Computed values

transition state of the gas-phase protolysis MoHCp(CO)3 + N2H4 → Mo(NH2NH)Cp(CO)3 + H2, reaction path with 2S+1 = 1 / ωB97X-D3(BJ) / Mo-H distance (breaking bond) 1.88 Å / Mo-H Mayer bond order (breaking bond) 0.44 / H-N distance (breaking bond) 1.53 Å / H-N Mayer bond order (breaking bond) 0.24 / Mo-N distance (forming bond) 2.06 Å / Mo-N Mayer bond order (forming bond) 0.69
reactant complex of the gas-phase protolysis MoH2Cp2 + HBr → MoHCp2Br + H2, in the singlet electronic state / ωB97X-D3(BJ) / Mo-H distance (bond that the reaction breaks) 1.68 Å / Mo-H Mayer bond order (bond that the reaction breaks) 0.81 / H-Br distance (bond that the reaction breaks) 1.47 Å / H-Br Mayer bond order (bond that the reaction breaks) 0.86 / Mo-Br distance (bond that the reaction forms) 4.02 Å / Mo-Br Mayer bond order (bond that the reaction forms) 0.05